Crystal & Case & Method & Remark & Solute-induced increase in specific grain boundary resistance [fΩ m²] & Area-normalized resistance [fΩ m²] & Mean electron reflectance [%] & Ballistic Landauer conductance per unit area [×10¹⁵ S/m²] \\
\hline
S at the (114)[1-10] Σ9 STGB of bcc W & interstitial, 2.35 solute atoms per nm² & PBEsol + Landauer transport & the same calculation in r2SCAN missed its lab check on pure metals' clean boundaries; may not be converged & 0.24 & 1.46 & 58.2 & 0.3982 \\